Cl grain-boundary diffusion in fcc Ag along the Σ5 (210)[001] symmetric tilt boundary / RPBE (remark: the same calculation in r2SCAN missed its lab check) / solute segregation energy from the preferred site in bulk silver (negative for binding) -0.59 eV